Simulation summary

Calculations on Cl4 I1 Rb5 (No. 12) with HSE06 yield a calculated band gap of 5.00 eV.

With r²SCAN+D4, we obtain for a sheet of InGaSe2 (P3m1) (3 layers) a calculated band gap of 1.31 eV.

With r²SCAN+rVV10+SOC, we obtain for S1 Se1 Te2 Zr2 (No. 6) a calculated band gap of 0.00 eV.

Calculations on the Ru1 Ti1 V2 (110) surface (No. 216) (8.5 Å slab) with r2SCAN yield a calculated band gap of 0.00 eV.